Simulation summary

## cadmium diarsenide (space group I4₁22)
PBEsol results
G_H: 20.26 GPa
modulus of elasticity (Hill average): 52.89 GPa
elastic stiffness constant C11: 51.02 GPa
elastic stiffness constant C12: 38.88 GPa
elastic stiffness constant C13: 36.97 GPa
elastic stiffness constant C33: 91.68 GPa